DFT results

[r2SCAN+rVV10] monoclinic V2O5(001)/tetragonal GdVO4(100) junction: work of separation = 0.462 J/m², shortest film–substrate distance = 2.52 angstrom, interface dipole potential step ΔV = -0.402 eV